r2SCAN with HSE06 band edges run on Ba2LaBiO6 (#12), Mg replacing La, in the growth that favours it most finished: formation energy for EF in the middle of the band gap = 0.93 eV
DFT-HSE06 run on periclase (MgO), complex formed by Al replacing Mg and N replacing O (remark: Al_Mg–N_O(+4) may not be converged) finished: transition level ε(4+/2+) measured from the VBM = 0.15 eV, transition level ε(4+/2+) measured down from the CBM = 6.39 eV